Simulation summary

RPBE on r2SCAN geometries run on cubic ruthenium monosilicide (RuSi) [Pm-3m, no. 221], hafnium diffusing by the vacancy mechanism, Ru-site species + V_Ru pair, chemical-potential range cut off by elemental precipitation or spontaneous vacancies, stability against other compounds not imposed (remark: the same calculation in r2SCAN missed its lab check; may not be converged with the cell's size; an upper bound; diffusion in real samples may be far faster) finished: Ea for diffusion, equilibrium cv, Ru-rich = 3.96 eV, Ea for diffusion, equilibrium cv, Si-rich = 3.49 eV
r2SCAN+rVV10//rev-vdW-DF2 run on tungsten film growth reaction W(CH3)6(g) + 12 N2O(g) → W(s) + 6 CO2(g) + 9 H2(g) + 12 N2(g) (remark: this method missed its lab check, putting depositions too far uphill) finished: reaction energy without zero-point or thermal corrections = -28.32 eV, reaction free energy ΔG(T = 200 °C, pi = 1 bar for each gas) = -38.96 eV, reaction free energy ΔG(T = 300 °C, pi = 1 bar for each gas) = -40.76 eV, reaction free energy ΔG(T = 400 °C, pi = 1 bar for each gas) = -42.60 eV
RPBE run on C grain boundary diffusion along the Σ9 (221)[1-10] symmetric tilt boundary in fcc Au (remark: the same calculation in r2SCAN missed its lab check) finished: Q ∥ [1-10] (incl. any defect formation) = 0.45 eV, Q ∥ [11-4] (incl. any defect formation) = 0.61 eV, activation energy difference relative to bulk diffusion, along the easiest direction = -0.04 eV, minimum Qgb plus segregation energy, relative to lattice diffusion = -0.54 eV
optB88-vdW on rev-vdW-DF2 geometries run on bare Rh(111), ordered monolayer of the amine C4H11N (R-NH2 → RNH2*, R = butyl), 5.36 molecules per nm², 1 per cell (remark: not checked against measurements; noisy by about 0.05 eV) finished: work function of the unfunctionalized surface = 5.46 eV
ωB97X-D3(BJ) run on Ru(dmbd)(CO)2(g) + PH3(g) → RuH(dmbd)(PH2)(CO)2(g) (oxidative addition), dmbd: 2,3-dimethylbutadiene finished: relative entropy ΔS of the singlet TS in step 2 of 2 at 298 K and 1 bar (separated reactants as zero) = -163.6 J/(mol K), ZPE(TS) − ΣZPE(separated reactants) for step 2 of 2 on the singlet path = 5.0 kJ mol⁻¹
HSE06 run on interstitial H close to the a-SiO2/(-201)-oriented β-Ga2O3 interface, 5.2 Å into the β-Ga2O3 from interface 2, bonded to 1 O at charge +1, bonded to 2 Ga at charge -1 (remark: one site in one model; its depth differs with its charge; this method missed its lab check) finished: (+1/-1) charge transition level above the VBM of β-Ga2O3 = 3.96 eV, transition level below conduction band of β-Ga2O3 (+1/-1) = 0.24 eV, +1/-1 CTL referenced to the VBM of amorphous SiO2 = 4.36 eV, EC − Et (+1/-1, a-SiO2) = 3.12 eV
PBEsol run on 2-atom In cluster on bare C54-TiSi2(001), before reaction with the surface (remark: the same calculation in r2SCAN+rVV10 missed its lab check; rests on an intact structure that is metastable against reacting with the surface; the thin slab distorts; the surface is metastable, as it has a lower form) finished: flat-lying to heaped or upright conversion energy = 1.83 eV
PBE0-D3(BJ)/SMD//B3LYP-D4 run on scission by HF(aq) with H3PO4(aq) of the Si–N bond in the Si(NHSiH3)2F-NHSiH3 cluster model of SiN_x, 1 M pre-complexed etchant, +3 explicit H2O, associative route (remark: this method missed its lab check) finished: Gibbs free energy at 25 °C of adduct intermediate Int1 referenced to the infinitely separated reactants = -7.9 kJ mol⁻¹, Gibbs free energy change from the isolated reactants to the second transition state (hydrogen transfer) at 25 °C = -1.2 kJ mol⁻¹
PBEsol run on perovskite SrZrO3 with 2 Y for Zr and 1 O vacancy in 8 formula units, lowest arrangement found, stress-free, space group Pm, pseudocubic axes a ≤ b ≤ c, single domain at 0 K and fixed strain (remark: the same calculation in r2SCAN+rVV10 missed its lab check; the cell is polar, so this may be a frozen ferroelectric's response) finished: minimum eigenvalue of the total (electronic + ionic) dielectric tensor = 28.7, middle eigenvalue of the static dielectric tensor = 31.8, maximum static dielectric eigenvalue ε_max = 44.8
LAK on r2SCAN geometries run on bulk GaSb (F-43m) in which Zn substitutes for 6.25% of the Ga (N_Zn = 1.1×10²¹ cm⁻³), ordered doping with neutral centers, lattice parameters constrained to undoped r2SCAN+rVV10 values, excluding spin-orbit coupling (remark: the same calculation in HSE06 missed its lab check) finished: computed shift in bandgap energy from the undoped to the doped crystal (host-like band edges) = -0.004 eV
r2SCAN+rVV10 run on a single Mg adatom on monolayer 1T-SnS2 finished: d(ad–S), shortest, most stable site = 2.41 Å, Δz from the clean surface's topmost atom, at the most stable binding site = 0.51 Å, Bader charge at the most stable site = 1.66 e, abs(μ_spin) on the adatom (Hirshfeld, lowest site) = 0.00 Bohr magnetons
HSE06-D3(BJ)//r2SCAN+rVV10 run on otherwise clean adatom-reconstructed Ge(111)-2×2 surface, reaction I* + H* → HI(g) (recombinative desorption) at an adatom and the nearest rest atom (Ge-I and Ge-H), 1.66 nm² slab cell (remark: not checked against measurements) finished: reaction energy including product desorption = 1.86 eV
r²SCAN run on Hf0.5Zr0.5O2 in the polar orthorhombic Pca2_1 phase, εxx = εyy = -3% referred to the polar phase's (101) plane, this phase's own lowest-energy orientation, one SQS realization, Hf16Zr16O64 (remark: not checked against measurements) finished: pseudocubic lattice parameter, shortest axis = 4.899 Å, bpc (apc ≤ bpc ≤ cpc) = 5.073 Å, long-axis lattice parameter of the pseudocubic cell = 5.266 Å
r2SCAN+rVV10 run on Mo(110)/wz-Al0.67Sc0.33N(0001)/Mo(110) heterostructure under short-circuit conditions, 8 cation planes thick, ordered alloy with zigzag chains of the rarer cation, bcc Mo strained to fit the film, abrupt single-domain model, with 1/3 H added for each outermost cation at its top interface, polarized away from the top interface, at the interface that the polarization points toward (remark: not checked against measurements) finished: areal density of N(film)–Mo(electrode) contacts = 1.2 per nm², minimum distance between N in the film and Mo in the electrode = 2.64 Å, mean contact distance d(N_film–Mo_electrode) = 2.64 Å, areal density of Al(film)–Mo(electrode) contacts = 19.3 per nm², minimum distance between Al in the film and Mo in the electrode = 2.75 Å, mean contact distance d(Al_film–Mo_electrode) = 3.00 Å
HSE06 run on O vacancy with added 2 H near the interface of SiO2 on Si0.75Ge0.25(110) strained to Si, within non-crystalline SiO2, 0.3 Å from interface no. 1 (remark: one site in one model; shallow levels aren't counted) finished: charge state stable throughout the band gap of Si0.75Ge0.25 = 0.00 e
r2SCAN+rVV10 on rev-vdW-DF2 geometries run on bare AlN(10-10), ordered monolayer of the phosphonic acid C18H39O3P (R-PO(OH)2 → RPO3H* + H*, R = octadecyl, H* on a surface anion) (remark: this kind of calculation missed its lab check; at one density or more, protons moved, so the layer isn't quite the equation's product; at one density or more, the molecules pull a cation off the surface, and may etch it) finished: packing density with the lowest energy per molecule among 2.59, 3.24 and 4.32 = 3.24 molecules/nm²